Computed values

Cl6CrRbV (P-31m, No. 162) by PET-OMat-S (machine-learned potential) => formation energy per atom -1.54 eV atom⁻¹
AgIn2LiSe4 (I-4, No. 82) by r²SCAN => electron effective mass m* 0.16 m0
ordered Si0.5Sn0.5 (P63mc, No. 186) by PBEsol => calculated smallest valence-to-conduction band gap at the same k-point 0.336 eV
AgPd3Sc2 (P4mm, No. 99), biaxial ε∥ = +1%, (001) plane by PBEsol => mean atomic volume 16.9 Å3/atom